Calculated properties

compound, system, method, remark, "base-10 logarithm of the reaction probability per incident gas molecule at 300 °C, if not blocked by the layer"
the reaction CH3CH(CH3)OH* → CH3CH(CH3)O* + H* on Ru(0001) precovered with 9.8 CO per nm², 1.02 nm² cell, harmonic transition-state theory on rev-vdW-DF2, "this method missed its lab check on clean surfaces' barriers; the barrier may be too high, as the path starts above the reactants' lowest state; any barrier to entering the layer is left out; may be too fast, as any rise to the separated fragments isn't counted", -3.9
Mo(C6H6)(CO)3* dissociation to Mo(C6H6)(CO)2* + CO* on CO-precovered Mo(110) (9.1 CO nm⁻²), A = 1.75 nm², harmonic transition-state theory on optB88-vdW//rev-vdW-DF2, "the same calculation in rev-vdW-DF2 missed its lab check on clean surfaces' barriers; the barrier may be too high, as the path starts above the reactants' lowest state; any barrier to entering the layer is left out; may be too fast, as any rise to the separated fragments isn't counted", 0.0
RhCl(CO)2* → RhCl(CO)* + CO* on NH-precovered Rh(211) (7.5 NH/nm²), A = 1.07 nm², harmonic transition-state theory on optB88-vdW//rev-vdW-DF2, "the same calculation in rev-vdW-DF2 missed its lab check on clean surfaces' barriers; the layer rearranges into a higher form than its reference, and a lower one may exist; may be too fast, as any rise to the separated fragments isn't counted", 0.0